First-principles data

film of Cu3Au-type HfIr3(100) on trigonal BaSb2O6(10-12), fit 2 / r²SCAN+rVV10 (remark: this method failed a lab check: work of separation) / work of separation per unit area: 2.63 J/m^2